Simulation summary

| Compound | Space group | Functional | Result |
|---|---|---|---|
| MnCuAl<sub>2</sub> | P4/mmm, tetragonal | DFT (r2SCAN) | volumetric mass density 5.37 g/cm3; energy above the convex hull of competing phases -2 meV per atom; E<sub>coh</sub> per atom 3.86 eV per atom; density of states at the Fermi level 0.30 per eV per atom |
| CdAlSbTe | R3m, rhombohedral | r2SCAN+rVV10 | volumetric mass density 5.10 g/cm3; energy above the convex hull of competing phases 21 meV per atom; E<sub>coh</sub> per atom 2.95 eV per atom |
| Dy3Ir7B2 | R-3m | DFT (r2SCAN) | volumetric mass density 16.45 g/cm3; energy above the convex hull of competing phases 31 meV per atom; density of states at the Fermi level 0.84 per eV per atom |
| La<sub>6</sub>TaO<sub>12</sub> | R-3, rhombohedral | DFT (r2SCAN) | volumetric mass density 6.56 g/cm3; energy above the convex hull of competing phases 50 meV per atom; E<sub>coh</sub> per atom 6.98 eV per atom; density of states at the Fermi level 0.52 per eV per atom |
| Th<sub>2</sub>CN | R-3m, rhombohedral | DFT (r2SCAN) | volumetric mass density 11.05 g/cm3; energy above the convex hull of competing phases -3 meV per atom; E<sub>coh</sub> per atom 7.17 eV per atom; density of states at the Fermi level 0.31 per eV per atom |
| K<sub>2</sub>B<sub>12</sub>H<sub>12</sub> | Fm-3, cubic | DFT (r2SCAN) | volumetric mass density 1.24 g/cm3; energy above the convex hull of competing phases -101 meV per atom; E<sub>coh</sub> per atom 4.41 eV per atom |
| BiMn<sub>2</sub>O<sub>2</sub>(AsO<sub>4</sub>) | Pnma, orthorhombic | r2SCAN+U | volumetric mass density 5.82 g/cm3; energy above the convex hull of competing phases 4 meV per atom |
| Ti<sub>2</sub>MoAu | P4/mmm, tetragonal | DFT (r2SCAN) | volumetric mass density 9.94 g/cm3; energy above the convex hull of competing phases -34 meV per atom; E<sub>coh</sub> per atom 4.98 eV per atom; density of states at the Fermi level 0.79 per eV per atom |